{"formula": "Si(001)-(2×1), bare except at the reaction site", "case": "reaction C2H5* → H* + C2H4(g) (β-hydride elimination; the group's β H atom goes to a surface Si atom that is two bonds from its site) at the two atoms of one dimer (Si-C2H5 and Si-H), 2.36 nm² cell", "xc": "r2SCAN+rVV10", "remark": "a state with two lone dangling bonds may have a lower, spin-polarized form", "d(H-Si) of the new bond, product [angstrom]": 1.49}